Calculations on Bi3ScO6 (R-3) with G₀W₀@r2SCAN (with r2SCAN's spin-orbit coupling added) yield a calculated excess of the least direct gap over the band gap by G0W0 with spin-orbit coupling of 0.13 eV.